Within DFT (LDA), ordered CsPbBr1.5Cl1.5 (Fmmm, #69) (remark: doubtful: it includes the strain energy of another functional's geometry) is found to have a ΔHf of -1.57 eV atom⁻¹.

Within DFT-PBEsol, O substituting for F in rutile NiF2 (P42/mnm) (under -0.8% of biaxial strain in the (001) plane, 1 in 16) is found to have a substitutional energy of 1.60 eV.